DFT results

compound, symmetry, system, method, remark, substitution energy [eV]
La2MoN4Ti, P-6m2, "C-on-N substitution (CN) (next to 3 La, 1 N and 3 Ti), 1 out of 16", PET-MAD-S 1.6 (machine-learned potential), -, 2.51
AlInMg2, P2/m, "Zn-on-Al substitution (ZnAl), 1 out of 8", PET-MAD-S 1.6 (machine-learned potential), -, -0.08
GaInN3Sc, P3m1, "Zn-on-Ga substitution (ZnGa), 1 out of 4", DFT (PBE), doubtful: it includes the strain energy of another functional's geometry, 1.42
InN2Sc, R-3m, "O-on-N substitution (ON), 1 out of 14", DFT (PBEsol), -, -1.79
Na2Re2AsP, P4mm, "Se substituting for P, under +3% of biaxial strain in the (001) plane, 1 in 4", DFT (LDA), doubtful: it includes the strain energy of another functional's geometry, 0.48
AlInP2, P-4m2, "Mg-on-Al substitution (MgAl), 1 out of 8", DFT (PBE), -, 0.93
AgCuAl3, P3m1, "Pb substituting for Ag, 1 in 6", WC, doubtful: it includes the strain energy of another functional's geometry, 1.19
MoS2Se2Ti, P-6m2, "Sb-on-Ti substitution (SbTi), 1 out of 4", DFT (LDA), doubtful: it includes the strain energy of another functional's geometry, 4.77
PdSeTe, P3m1, "I-on-Se substitution (ISe), 1 out of 9", optB88-vdW, -, 0.09
AsIn2Sb, P4mm, "Te-on-As substitution (TeAs) (site 1 of 4), 1 out of 8", DFT (PBE), -, 0.05
C3Hf4N, Pm-3m, "Ta-on-Hf substitution (TaHf) (next to 6 C), 1 out of 16", DFT (r2SCAN), doubtful, 0.70
C3NTi4, Pm-3m, "vanadium-on-Ti substitution (next to 4 C and 2 N), 1 out of 16", DFT (PBEsol), -, 1.13
HfZrTiSe6, P3m1, "Sb substituting for Zr, 1 in 4", PET-OMAD-S (machine-learned potential), doubtful: it includes the strain energy of another functional's geometry, 3.99
GaIn3O6, R3, "Si-on-Ga substitution (SiGa), 1 out of 4", DFT (LDA), -, -1.33
WGeSi, Cm, "Ga substituting for Si (next to 5 Ge and 5 W), 1 in 12", DFT (r2SCAN), -, 0.23
Ge2Sn, P3m1, "Si-on-Ge substitution (SiGe) (next to 4 Sn), 1 out of 16", PET-OMat-S (machine-learned potential), -, 0.21
InGaN2, P3m1, "O substituting for N (next to 1 Ga and 3 In), under +0.75% of biaxial strain in the (0001) plane (on the ordered crystal's own axes), 1 in 18", DFT (LDA), -, -2.10
LuNbSe4, P-6m2, "Mo-on-Nb substitution (MoNb), -1% biaxial strain in the (0001) plane, 1/4 doping", MACE-MPA-0 (machine-learned potential), doubtful: it includes the strain energy of another functional's geometry, 0.59
Mg2O8Pd3, P6_3mc, "Ir-on-Pd substitution (IrPd), 1 out of 6", MACE-MPA-0 (machine-learned potential), -, -1.01
rutile O2Ti, P4_2/mnm, "Bi-on-Ti substitution (BiTi), 1 out of 8", PET-OMat-S (machine-learned potential), -, 6.82
MoN2W, P3m1, "C-on-N substitution (CN) (site 2 of 4), 1 out of 16", r²SCAN+D3(BJ)-ATM, -, 0.19
GeS, -, "Br substituting for S in a sheet, 1 in 16", MACE-MPA-0 (machine-learned potential), -, 0.24
Ge2N8SiSn3, Imm2, "Bi-on-Ge substitution (BiGe), 1 out of 4", DFT (PBEsol), doubtful: it includes the strain energy of another functional's geometry, 2.94
GeSi4, C2/m, "Ga-on-Ge substitution (GaGe), 1 out of 6", DFT (PBEsol), -, 0.46